DFT results

Crystal  Symmetry  Case  Method  Remark  Result
Ta$_{3}$VO$_{8}$ (tantalum vanadium oxide)  P2/m  (001) in-plane biaxial strain of +2%, no out-of-plane cell relaxation  DFT-r2SCAN  doubtful  energy relative to the unstrained cell 10.18 meV/atom
GeGa$_{2}$Te$_{4}$  R3m  -  PET-OMat-S (machine-learned potential)  doubtful: it includes the strain energy of another functional's geometry  energy of formation -0.1 eV/atom
Hg$_{3}$Zn$_{5}$S$_{8}$ (mercury zinc sulfide)  P3m1  -  GLLB-SC  -  calculated band gap 1.3 eV
PtFeCo$_{3}$Ni$_{3}$ intermetallic  P4mm  -  DFT-PBEsol  doubtful: it includes the strain energy of another functional's geometry  energy of formation 0.0 eV/atom